Computed values

compound	symmetry	theory	magnetic moment per atom [μB per atom]
Al3Mo7N12	P312, No. 149	r2SCAN meta-GGA	0.00
Mg20BeSe20S	P1, No. 1	HSEsol	0.00